Simulation summary

Crystal & Space group & Case & Theory & Remark & Result \\
\hline
gaseous V(O)H2 & - & name: dihydridooxovanadium & G0W0@ωB97X-D3(BJ)//ωB97X-D3(BJ) & not checked against measurements & binding energy of occupied level 1 (counted from the highest, with levels of like energy grouped) 9.8 eV; binding energy of occupied level 2 (counted from the highest, with levels of like energy grouped) 10.9 eV; binding energy of occupied level 3 (counted from the highest, with levels of like energy grouped) 11.0 eV; binding energy of occupied level 4 (counted from the highest, with levels of like energy grouped) 11.5 eV; binding energy of occupied level 5 (counted from the highest, with levels of like energy grouped) 11.6 eV; binding energy of occupied level 6 (counted from the highest, with levels of like energy grouped) 13.2 eV \\
amorphous Ga-Zn mixed oxide with a molar Ga-to-Zn ratio of 1:1 & - & O atom (bonded to 1 Ga and 2 Zn; 2.78 Å from the defect) at interstitial H (charge -1; as H on metal; nearest metals Zn at 1.6 Å, Zn at 1.8 Å, Ga at 2.8 Å, Zn at 2.9 Å and Zn at 2.9 Å) & DFT-r2SCAN & such values missed their lab check; a learned potential made the glass; usually not the lowest form at this charge & quadrupole coupling C_Q of ¹⁷O 5.61 MHz; field-gradient asymmetry η 0.63 \\
CdTe (F-43m) with N replacing 1.56% of the Te atoms (2.3×10²⁰ cm⁻³) & - & periodic array of neutral dopants, at the undoped r2SCAN+rVV10 lattice, no spin-orbit coupling & TASK on r2SCAN geometries & not checked against measurements & dopant scattering potential for holes (rms matrix element times cell volume, between states 0.42 Å⁻¹ apart and 0.12 eV from the band edge) 12 eV Å³ \\
complex of H with a Si dangling bond (three Si neighbors) in the vicinity of the Si(001)/HfSiO$_{4}$ interface & - & 0.6 Å into the Si from interface 2, the lower (001) face of Si against HfSiO4 & HISS & one site in one model; a lower structure may be missing; the same calculation in HSE06 missed its lab check & binding energy (positive if bound) relative to a free H atom (charge 0 before and after) 3.51 eV; binding energy (positive if bound) relative to a free H atom (Fermi level at the VBM of Si) 3.31 eV; binding energy (positive if bound) relative to a free H atom (Fermi level at mid-gap of Si) 3.51 eV; binding energy (positive if bound) relative to a free H atom (Fermi level at the CBM of Si) 3.31 eV \\
amorphous SiO$_{2}$ bearing 4.1 fluorine atoms per square nanometer & - & surface F atom (bonded to Si, and to Al of the adsorbate; 0.5 Å below the adsorbate-free surface's top heavy atom) beside intact adsorbed AlMe2Cl, coverage 0.69 per nm² & HSE06 ΔSCF on r2SCAN+rVV10 geometries & its lab check passed, but had no case like this; one small patch, and a learned potential made the glass; the surface is metastable, as it has a lower form; at best metastable, as a reacted form is lower & core-level F 1s binding energy (from the vacuum level of the adsorbate-free surface, calibrated to one measured line) 694.32 eV \\
a Ti vacancy in a stack of amorphous Ta2O5 between TiN(001) electrodes with 5.2 more O per nm² & - & in the electrode's outer plane at interface 1, at a site bonded to 5 N + 1 O, 8.6×10¹³ per cm² & DFT-r2SCAN & one site in one model; not checked against measurements & formation energy at the electrode's Fermi level (against hcp Ti) 4.41 eV \\
amorphous Ga-Zn oxide (Ga:Zn = 2:1) & - & O atom (neighbours Ga at 1.87 Å (which has 3 O), Ga at 1.88 Å (5 O), Ga at 1.98 Å (5 O); 3.06 Å from the defect) at an O vacancy (charge 0; the missing O was bonded to 3 Ga; nearest metals Ga at 1.4 Å, Ga at 1.6 Å, Ga at 2.0 Å, Zn at 3.4 Å and Ga at 3.5 Å) & r2SCAN ΔSCF & not checked against measurements; a learned potential made the glass & core-level O 1s binding-energy shift (relative to its element's mean in the defect-free film) -0.52 eV \\
4H-SiC & P6$_{3}$mc & vacancy–S complex (V$_\text{C}$–S$_\text{C}$), 4H polytype, charge +2, on the C site with 4 Si at 1.89 Å and the C site with 4 Si at 1.88 to 1.90 Å, atom: C with 4 Si at 1.88 to 1.94 Å, 3.0 Å from the defect & r2SCAN ΔSCF & such values missed their lab check & core-level C 1s binding-energy shift (relative to the same site in the perfect crystal) 0.93 eV; core-level C 1s binding-energy shift (relative to the mean over C's sites in the perfect crystal) 0.95 eV; initial-state part of the C 1s shift (relative to the same site in the perfect crystal) 1.11 eV; final-state (screening) part of the C 1s shift (relative to the same site in the perfect crystal) -0.18 eV \\
Si3N4 & - & recoiling N atom, β-Si3N4 structure, on a threefold axis, bonded to 3 Si, 182-atom cell at 0 K, kicked about 3° off [10-10], 6° from pointing at a bonded neighbour, on a line that passes 0.2 Å from the Si atom 1.7 Å ahead, one trajectory after a recoil of 46.9 eV & r2SCAN molecular dynamics & - & distance of the struck atom from its site (at 294.29 fs) 2.02 Å \\
phosphosilicate glass with one P to eight Si (modelled as Si32P4O74) & - & reaction P=O + HCl → P(Cl)-OH of one molecule with one P=O bond, at one 1.45 Å bond picked for a low transition state and for a low product, with the attacked P bonded to 4 O, and the double bond's O to 1 P, with the molecule beside it, before it reacts & r2SCAN+rVV10 & the glass is a bond-switching model & distance from the attacked P to the double bond's O 1.47 Å; distance from the attacked P to the molecule's Cl 3.03 Å; distance from the molecule's Cl to the transferred H 1.36 Å; distance from the double bond's O to the transferred H 1.51 Å \\
H_Ti in C49-TiSi$_{2}$(021) (Si termination, site depth 4.2 Å) & - & axes a < c < b, H sits at the side of the vacancy, whose formation is included & r2SCAN+rVV10 on rescaled rev-vdW-DF2 geometries & the same calculation in rev-vdW-DF2 missed its lab check on pure metals; the real surface would probably be partly covered by its own adatoms & substitution energy (H taken from gaseous ½ H2, Ti returned to solid Ti) 4.02 eV; segregation energy (from the like site 4.5 Å deep, negative if this site is favored) 0.07 eV \\
gas-phase protolysis Ti(CH3)(NH2)Cp2 + NH3 → Ti(NH2)2Cp2 + CH4 & - & - & ωB97X-D3(BJ) & - & reaction entropy at 298 K and 1 bar 0.7 J/(mol K); zero-point contribution to the reaction enthalpy -3.2 kJ/mol \\
initially bare m-WO$_{3}$(001) at an oxygen replacement density of 1.8 nm⁻², with 2 Br taking the place of each O & - & reaction O(surface) + Br2(g) → 2 Br(surface) + 1/2 O2(g), 1.08 nm² cell & rev-vdW-DF2//r2SCAN+rVV10 & not checked against measurements & mean reaction energy (from zero up to this coverage) 0.92 eV \\
fluorinated monoclinic ZrO2(-111), with 18.0 F per nm² & - & reaction Zr(CH3COO)3* + F* + CH3COOH(g) → Zr(CH3COO)4* + HF(g) at a top Zr atom (originally bonded to 6 F; already out on the surface, 6.4 Å from its lattice site), in a rebuilt form of the surface, 1.33 nm² cell & RPBE//r2SCAN+rVV10 & not checked against measurements; includes a rearrangement of the surface; the surface has many rebuilt forms, and lower ones may exist; the surface is metastable, as it has a lower form & reaction energy of the ligand's uptake 0.51 eV \\
Cl-terminated m-HfO$_{2}$(-111) (9.2 Cl nm⁻²) & - & ligand transfer Cl* + CF3COOH → CF3COO* + HCl, which hands CF3COO to a top Hf atom (originally bonded to 4 O and 3 Cl), 1.31 nm² cell & r2SCAN+rVV10 & includes the strain of a crowded layer & zero-point correction to the activation barrier (from the adsorbed state) -0.12 eV; zero-point correction to the transition-state energy (relative to the separated reactants) -0.10 eV; zero-point correction to the adsorption energy before reaction 0.02 eV \\
SiC (polytype 3C, space group F-43m, dopant Zn, C-site dopant occupancy 3.12%, concentration 1.5×10²¹ cm⁻³) & - & periodic array of neutral dopants, at the undoped r2SCAN lattice, no spin-orbit coupling & HSE06 on r2SCAN geometries & not checked against measurements; the valence band edge is ill-defined & theoretical mean energy of the minority-spin Zn p level in the gap (above the valence band edge) 1.86 eV; theoretical bottom of the minority-spin Zn p level in the gap (above the valence band edge) 1.86 eV; theoretical top of the minority-spin Zn p level in the gap (above the valence band edge) 1.86 eV; filling of the minority-spin Zn p level in the gap 100 %; share on Zn of the minority-spin Zn p level in the gap 27 % \\
NiAl & Pm-3m & vacancy-mediated migration of vanadium, on Ni's site, paired with a vacancy of Ni & optB86b-vdW on r2SCAN geometries & the same calculation in r2SCAN missed its lab check; an upper bound & activation energy of diffusion at a fixed vacancy concentration 2.46 eV \\
C & Fd-3m & Pd on C's site, net spin 3 μB at charge -1 and 2 μB at charge -2 & DD-r2SCAN & such barriers missed their lab check, and real ones can be far lower & Marcus capture barrier (electron capture at charge -1) 0.01 eV \\
ordered AlSb$_{0.125}$As$_{0.875}$ & F-43m & Pd substitutional on Al, an ordered alloy, on the 16e site with 3 As + 1 Sb neighbours at a mean 2.49 Å, with the pure elements as reservoirs & DFT-HSE06 & a lower state may be missing; a hybrid suits this metal reservoir poorly; not checked against measurements & formation energy with Fermi level in mid gap 1.97 eV; most stable charge with Fermi level in mid gap 0.00 e; formation energy with Fermi level at valence band top (charge 0) 1.97 eV; formation energy with Fermi level at valence band top (charge -1) 2.87 eV \\
a-InGaZnO (In:Ga:Zn = 1:4:1) & - & O atom (bonded to 1 In, 2 Ga and 1 Zn; 2.94 Å from the defect) at interstitial H (charge +1; as a hydroxyl; nearest metals Ga at 2.4 Å, Ga at 2.4 Å, Zn at 2.4 Å, Ga at 2.8 Å and Zn at 3.1 Å) & LAK on r2SCAN geometries & such values missed their lab check; a learned potential made the glass; the sign means little, as η is near 1 & quadrupole coupling C_Q of ¹⁷O 1.21 MHz \\
InAlP$_{2}$ (P-4m2) doped with zinc to 6.8×10²⁰ cm⁻³ (6.25% of the aluminum sites) & - & ordered alloy, periodic array of neutral dopants, at the undoped r2SCAN lattice, no spin-orbit coupling & TASK on r2SCAN geometries & not checked against measurements & band velocity relative to the undoped band's (corrected for the array's band folding, at the Fermi surface) 0.96; spectral weight kept by the unfolded band (at the Fermi surface) 87 %; share of the band on Zn (at the Fermi surface) 2.9 %; share of the band on the replaced atom before doping (at the Fermi surface) 0.3 % \\
InGaZnO$_{4}$ & P2/m & vacancy–Si complex (V$_\text{In}$–Si$_\text{Ga}$), with its cations ordered, on the In site with 6 O neighbours at a mean 2.19 Å, net spin 1 μB at charge -1 and 0 μB at charge -2 & DFT-HSE06 & such values missed their lab check & effective phonon energy (charge -1, along the -1/-2 configuration coordinate) 26 meV; relaxation energy (charge -2, from the geometry of charge -1) 1.24 eV; Huang Rhys factor (charge -2, from the geometry of charge -1) 35; effective phonon energy (charge -2, along the -1/-2 configuration coordinate) 32 meV \\
bare tungsten (110) substrate & - & band of the Mo-Cl stretch of Cl bonded to Mo and W (mixed with the Mo-Cl stretch of Cl bonded to Mo and two W; one mode per cell) at the reacting site before the step MoCl3* → MoCl2* + Cl* (earlier: MoCl5 dissociates at its bond to Cl, then the fragment gives Cl to the face), 1.1 nm² cell & rev-vdW-DF2 & such values missed their lab check in r2SCAN+rVV10; one Cl had left the Mo atom beforehand, which the equation doesn't show & harmonic wavenumber 302 cm-1 \\
Ge & Fd-3m & ordered alloy with Ga substituting for 1 of 16 Ge atoms, neutral Ge15Ga cell of symmetry R3m, in tension along [111], other stresses relaxed & RPBE & - & true tensile stress (at 1% tensile strain) 0.82 GPa; true tensile stress (at 2.5% tensile strain) 2.48 GPa; true tensile stress (at 5% tensile strain) 4.71 GPa; true tensile stress (at 7.5% tensile strain) 6.76 GPa; true tensile stress (at 10% tensile strain) 8.48 GPa; true tensile stress (at 12.5% tensile strain) 9.74 GPa \\
non-defective Al-O bond near the Al$_{2}$O$_{3}$-on-In$_{0.5}$Ga$_{0.5}$As(001) interface (As-terminated) & - & 1.7 Å into the amorphous Al2O3 from interface 1, the upper As-terminated (001) face of In0.5Ga0.5As against Al2O3, total charge 0, reaction: Al-O + H2 → Al-H + H-O & DFT-HSE06 & one path at one site in one model; may include a change elsewhere in the stack; not checked against measurements & energy of the initial state relative to the neutral site alone and H2 in the gas 0.84 eV; energy of the transition state relative to the neutral site alone and H2 in the gas 1.76 eV; energy of the final state relative to the neutral site alone and H2 in the gas 0.12 eV \\
RhAl & Pm-3m & Li on Al's site & PBEsol on r2SCAN geometries & not checked against measurements; may not be converged with the cell's size & solution energy (against bulk Li and bulk Al) 0.54 eV \\
nitrogen-vacancy–fluorine complex near the interface of Al$_{2}$O$_{3}$-capped GaN(0001) & - & 1.5 Å into the GaN from interface 1, the Ga face, (0001), of GaN against Al2O3 & DFT-r2SCAN & one site in one model; the defect moves or rebonds away from this site; includes a wider rearrangement of the stack; its depth differs with its charge; not checked against measurements & binding energy (positive if bound) relative to interstitial F 5.1 Å into the GaN (Fermi level at the CBM of GaN) 2.32 eV \\
Si-O bond-breaking reaction between the SiON model cluster Si(OH)$_{3}$-OSi(NH$_{2}$)$_{3}$ and water in aqueous solution & - & 3 further explicit waters, in pure water, associative path & ωB97M-V/SMD//B3LYP-D4 & this method missed its lab check & electronic energy of the reactant complex relative to the separated reactants -59.8 kJ/mol; electronic energy of the first transition state relative to the separated reactants (Si-O forms) -5.8 kJ/mol; electronic energy of the first intermediate relative to the separated reactants (adduct) -9.8 kJ/mol; electronic energy of the second transition state relative to the separated reactants (2 H transfers) 16.7 kJ/mol; electronic energy of the second intermediate relative to the separated reactants (adduct) -30.3 kJ/mol; electronic energy of the third transition state relative to the separated reactants (Si-O breaks) -8.1 kJ/mol \\
amorphous In-Zn oxide (In:Zn = 1:2) & - & Zn atom (with a share of the trapped electrons; neighbours O at 1.92 and 1.99 Å; nearest metal Zn at 2.43 Å; 4.69 Å from the defect) at interstitial H (charge -1; as a hydroxyl; nearest metals Zn at 2.5 Å, Zn at 2.5 Å, In at 2.7 Å, In at 2.9 Å and Zn at 3.0 Å) & r2SCAN ΔSCF & not checked against measurements; a learned potential made the glass; it may ionize in a larger cell; metals trap two of the electrons, and in HSE06 such forms are almost never as stable as charge +1; includes a lasting rearrangement of the glass; without the cell's charged background, about 0.2 eV higher per unit of positive charge & core-level Zn 2p binding-energy shift (relative to its element's mean in the defect-free film) 0.38 eV \\
wurtzite GaN & P63mc & Cd on Ga's site next to Mn on Ga's site, charge 0, spin 3/2, about Cs symmetry, nucleus: N with 1 Mn at 1.79 Å, 2 Ga at 1.96 Å and 1 Cd at 2.26 Å, 1.79 Å from the atom with the most spin & DFT-HSE06 & - & principal ¹⁴N hyperfine value (smallest in size) -1.29 MHz; principal ¹⁴N hyperfine value (middle in size) -4.89 MHz; principal ¹⁴N hyperfine value (largest in size) -8.71 MHz; core-polarization part of the isotropic ¹⁴N hyperfine coupling 2.46 MHz \\
gas-phase reaction Pt(CH$_{3}$O)$_{2}$F$_{4}$ + CH$_{3}$OH → Pt(CH$_{3}$O)$_{3}$F$_{3}$ + HF & - & - & ωB97X-D3(BJ) & - & Pt-O distance (new bond in the first product) 1.94 Å; Pt-O Mayer bond order (new bond in the first product) 0.80; Hirshfeld charge on the Pt in the first product 0.80 e; H-F distance (new bond in the second product) 0.93 Å; H-F Mayer bond order (new bond in the second product) 0.97 \\
clean (010) face of orthorhombic NiSi (Pnma, shortest axis b) & - & Zr atom (bonded to 4 N, and to Ni and Si of the surface) of intact adsorbed Zr(NMe2)4, coverage 0.44 per nm² & r2SCAN ΔSCF on r2SCAN+rVV10 geometries & its lab check passed, but had no case like this; the thin slab distorts; the surface is metastable, as it has a lower form; partly dissociated, with a bond stretched by over 18%; its calibration, in a metal, may not carry over; less sure for a transition metal in a compound & core-level Zr 3d5/2 binding energy (from the Fermi level, calibrated to one measured line) 180.58 eV \\